{"formula": "tetragonal antiperovskite ClHLi2O", "case": "atomically thin sheet, 2-layer stack", "xc": "TASK", "remark": "doubtful", "ionization energy [eV]": 9.2}
{"formula": "CsCl-type iron monoaluminide", "case": "Al-site Nb, 1 of 16 replaced", "xc": "DFT (PBEsol)", "substitution energy [eV]": -0.3}
{"formula": "MnPd10", "sg": "C2/m", "xc": "SevenNet-l3i5 (machine-learned potential)", "energy of formation [eV/atom]": -0.1}
{"formula": "LuAuAl", "sg": "P31m", "case": "In substituting for Al, 1 in 9", "xc": "DFT (PBEsol)", "density of states within about 0.4 eV of the Fermi level [states/eV per atom]": 0.473}